Simulation summary

With HSE06+D3, we obtain for Ga2GeTe [I-42d] a volume of 25.6 Å³ per atom. Calculations on Ti2ZnN3 [R3m] with r2SCAN yield a shear modulus of 107 GPa and a Young's modulus of 279 GPa.